Computed values

Formula; Case; Functional; Al-P Wiberg bond order (bond to the leaving group); Intrinsic atomic orbital charge on the central Al [e]; Intrinsic atomic orbital charge on the leaving P [e]
the second transition state in the aqueous cleavage of the Al-P bond of Al(OH)2(H2O)-PH2 (a cluster model of AlP) by HCl; "3 further explicit waters, etchant at 1 mol/L, its parts already together, a path on which the metal first binds the new group; at this point: H transfer"; ωB97M-V/SMD//B3LYP-D4; 0.67; 1.23; -0.12
first reaction intermediate formed when HF breaks the Al-P bond of AlCl2(H2O)-PH2 (a model cluster for AlP) in water; "3 further explicit waters, etchant at 1 mol/L, a path on which the metal first binds the new group; at this point: with the bond whole and no new group other than water on the metal"; ωB97M-V/SMD//B3LYP-D4; 0.47; 1.10; 0.24
first transition state of Al-P bond breaking in the aqueous etching of AlP by HCl (modeled with the AlCl2(H2O)-PH2 cluster); "3 further explicit waters, etchant at 1 mol/L, its parts already together, a path on which the metal first binds the new group; at this point: H transfer"; ωB97M-V/SMD//B3LYP-D4; 0.73; 1.06; -0.11